Calculated properties

- LiCu2AgO4 (Pmm2): SevenNet-l3i5 (machine-learned potential) (remark: doubtful: the cell and its end members may not have kept one structure) mixing energy relative to Cu3AgO4 and Li3AgO4 in the Pmmm structure -81.81 meV atom⁻¹